Simulation summary

conversion of the ring species cyclo[C(CHCH3)CHCHCHCHCH]* to cyclo[C(CHCH2)CHCHCHCHCH]* with release of H* onto Mo(111) | r²SCAN+rVV10//rev-vdW-DF2 (remark: the same calculation in rev-vdW-DF2 missed its lab check) | ETS − EIS, with the adsorbed reactant as initial state: 0.42 eV
conversion of the ring species cyclo[CCH(O)CH2CH2CCHCH2CH2]* to cyclo[CCH(O)CH2CH2CCHCH2CH]* with release of H* onto Rh(111) | r²SCAN+rVV10//rev-vdW-DF2 (remark: the same calculation in rev-vdW-DF2 missed its lab check; the slab's lower magnetic state isn't used) | ETS − EIS, with the adsorbed reactant as initial state: 0.28 eV
reaction Ru(Cp)* → Ru* + (Cp)* on Ru(10-15) | RPBE//rev-vdW-DF2 | ETS − EIS, with the adsorbed reactant as initial state: 1.31 eV
splitting of chemisorbed Co(NO) into a cobalt adatom and adsorbed NO on CoSi(100) with a mixed cobalt/silicon termination | RPBE//rev-vdW-DF2 (remark: an earlier saddle may be higher) | ETS − EIS, with the adsorbed reactant as initial state: 0.66 eV
surface reaction CH3C(C)CH3_ads → CH3C(C)CH2_ads + H_ads on single-crystal W(110) | r²SCAN+rVV10//rev-vdW-DF2 (remark: the same calculation in rev-vdW-DF2 missed its lab check) | ETS − EIS, with the adsorbed reactant as initial state: 0.40 eV
reaction Mo((CH3)3CN)2N* → Mo((CH3)3CN)2* + N* on Mo/N-terminated β-Mo2N(001) | RPBE//rev-vdW-DF2 (remark: the program warned about an electronic state) | ETS − EIS, with the adsorbed reactant as initial state: 0.49 eV
reaction AlH2(dmap)* → AlH(dmap)* + H* on Al/Ni-terminated NiAl(110), dmap: 1-dimethylamino-2-propoxide | rev-vdW-DF2 (remark: this method missed its lab check) | ETS − EIS, with the adsorbed reactant as initial state: 0.08 eV | apparent activation barrier, referenced to the gas-phase reactant: -2.09 eV
surface reaction CH3O_ads → CH3_ads + O_ads on single-crystal Ir(111) | optB88-vdW//rev-vdW-DF2 (remark: the same calculation in rev-vdW-DF2 missed its lab check) | ETS − EIS, with the adsorbed reactant as initial state: 1.37 eV
surface reaction CH2CHCC_ads → CHCHCC_ads + H_ads on single-crystal Cu(111) | rev-vdW-DF2 (remark: this method missed its lab check) | ETS − EIS, with the adsorbed reactant as initial state: 1.24 eV
cleavage of adsorbed SiFI3 into adsorbed SiI3 and one F adatom on the Si-terminated (021) face of TiSi2 in the C49 structure (lattice constants ordered a < c < b) | optB88-vdW//rev-vdW-DF2 (remark: the same calculation in rev-vdW-DF2 missed its lab check; the path may rise further; only an estimate, as no saddle converged) | ETS − EIS, with the adsorbed reactant as initial state: 0.01 eV | apparent activation barrier, referenced to the gas-phase reactant: -0.69 eV
Al/Co-terminated CoAl(110): AlH2(N(CH3)3)* -> AlH2* + N(CH3)3* | optB88-vdW//rev-vdW-DF2 (remark: the same calculation in rev-vdW-DF2 missed its lab check) | ETS − EIS, with the adsorbed reactant as initial state: 0.63 eV
HBr_ad → Br_ad + H_ad on MoSi2(10-11) (hexagonal, Si termination) | optB88-vdW//rev-vdW-DF2 (remark: the same calculation in rev-vdW-DF2 missed its lab check) | ETS − EIS, with the adsorbed reactant as initial state: 0.09 eV | apparent activation barrier, referenced to the gas-phase reactant: -0.23 eV